Calculated properties

crystal	space group	system	theory	remark	result
Pb4Sn4Te5Se3	Cm	-	rev-vdW-DF2	doubtful: the cell and its end members may not have kept one structure	energy of mixing from PbSnSe2 and PbSnTe2 in the P21/m structure 38.44 meV/atom
Hf2RhZn	P4/mmm	-	SevenNet-0 (machine-learned potential)	-	lowest optical phonon at the zone centre (negative if imaginary) 33.56 cm⁻¹
La5Ag3	P4/mmm	-	r2SCAN+D3(BJ)	-	calculated band gap 0.00 eV
ScCu9In2	C2/m	neutral H interstitial (H(i)), 36-atom supercell	r2SCAN	-	density of states within about 0.4 eV of the Fermi level 0.426 states/eV per atom
Zr5CuSb3	P6_3/mcm	neutral Sb antisite on the Cu site (Sb(Cu)), 36-atom supercell	HISS	-	density of states within about 0.4 eV of the Fermi level 0.390 states/eV per atom
Ag3Au2In	P1	-	r2SCAN	-	calculated band gap 0.00 eV
HfZrSbAs	P-6m2	-	r2SCAN	-	volume 22.0 Å³/atom
Y4CNSe2	P2/m	B incorporated on the N sublattice (B(N)), 1 of 4 replaced	r2SCAN+SOC	doubtful: it includes the strain energy of another functional's geometry	substitution energy 2.92 eV
HfZr2Ti5N8	R3m	O incorporated on the N sublattice (O(N)) (site 6 of 8), 12.5% O doping	PBEsol	-	density of states within about 0.4 eV of the Fermi level 0.402 states/eV per atom
MgScGa	P6_3/mmc	neutral Ga vacancy (V(Ga)), 36-atom supercell	r2SCAN	-	mean outward shift of the defect site's first shell of neighbours -0.032 Å; largest shift of a host atom 0.237 Å
Sc3HfCu2	P4mm	(110) surface, t_film = 4.5 Å	HSE06	doubtful	work function 3.31 eV
LiCuIn2S4	I-4	neutral In antisite on the Cu site (In(Cu)), 40-atom simulation cell, with respect to the elemental phases	r2SCAN+SOC	doubtful: it includes the strain energy of another functional's geometry	formation energy 1.66 eV
AgCuIn2Se2Te2	C2	Bi incorporated on the Te sublattice (Bi(Te)), 1 of 8 replaced	PBEsol	doubtful	net spin moment of the cell 0.495 μB; largest spin moment on one atom 0.081 μB
Sn3GeSi6	Cm	neutral Sn vacancy (site 1 of 3), 30-atom cell, from the pure elements	HSE06	doubtful: it includes the strain energy of another functional's geometry	formation energy 3.45 eV
CaCuO2	P4/mmm	Cd substituting for Cu, 6.25% Cd	r2SCAN	-	lattice constant a 3.861 Å; lattice constant c 3.159 Å; mean distance from the doped site to its 4 nearest neighbours 2.086 Å; change in volume per atom 1.319 %
Y3NiSn5	P31m	Bi incorporated on the Sn sublattice (Bi(Sn)) (9-fold site), 1 of 15 replaced	HSE06	-	density of states within about 0.4 eV of the Fermi level 0.469 states/eV per atom
K3WS4	I-43m	-	HSE06	-	calculated band gap 0.00 eV
CoPdP	P4/nmm	(100) surface, t_film = 5.3 Å	TM	-	work function 4.85 eV
MgAg3ZnGa	P21/m	neutral Ag-on-Zn antisite, 36-atom cell	HISS	-	density of states within about 0.4 eV of the Fermi level 0.215 states/eV per atom
Ti5AlSb2	I4/mcm	(101) surface, t_film = 6.9 Å	PBEsol	-	work function 3.83 eV
YRuSn2	Cmcm	(001) surface, t_film = 11.0 Å	r2SCAN	-	work function 4.11 eV
Sr3Ag11	C2/m	La incorporated on the Sr sublattice (La(Sr)) (16-fold site), 1 of 6 replaced	PBEsol	-	substitution energy -0.16 eV
Ru2PtNiAl4	P4/mmm	-	OFR2	-	density of states within about 0.4 eV of the Fermi level 0.330 states/eV per atom
titanium trisulfide (TiS3)	P2_1/m	Co incorporated on the S sublattice (Co(S)) (site 3 of 3), 1 of 24 replaced	optPBE-vdW	-	net spin moment of the cell 1 μB; largest spin moment on one atom 1.416 μB
SrLa4Ag5	-	(110) film, about 8 Å thick, with Au for the outermost Ag	BEEF-vdW	-	work function 3.11 eV
AlB5N6	C2	(100) surface, t_film = 11.9 Å	HSE06	-	electron affinity 4.26 eV
W3Mo	I4/mmm	(100) surface, t_film = 11.1 Å	PBEsol	-	work function 4.77 eV
zirconium disulfide (ZrS2)	P6_3mc	Y incorporated on the Zr sublattice (Y(Zr)), 1 of 8 replaced	rVV10	doubtful	substitution energy 0.35 eV
ScInTe2	R3m	neutral In vacancy (V(In)), 28-atom supercell	r2SCAN	-	density of states within about 0.4 eV of the Fermi level 0.154 states/eV per atom
A15 V3Al	-	Nb incorporated on the Al sublattice (Nb(Al)), 1 of 8 replaced	r2SCAN+D3(BJ)-ATM	-	substitution energy 0.62 eV
Zr6ON3	R3	-	BLYP	doubtful: it includes the strain energy of another functional's geometry	formation energy -1.73 eV/atom
Mg2Rh	Cmcm	(001) surface, t_film = 13.4 Å	PBEsol	-	work function 3.52 eV